First-principles data

With RPBE//r²SCAN+rVV10, we obtain for the reaction PH2C(CH3)3(g) → PH2* + C(CH3)3* (dissociative adsorption; PH2 goes to the Ge rest atom and C(CH3)3 to the Ge adatom) at an adatom and the nearest rest atom (bare Ge and bare Ge) on clean Ge(111) 2×2 surface with Ge adatoms (slab model with a 1.66 nm² lateral cell) (remark: not checked against measurements) an adsorption energy before reaction (negative if bound) of 0.19 eV.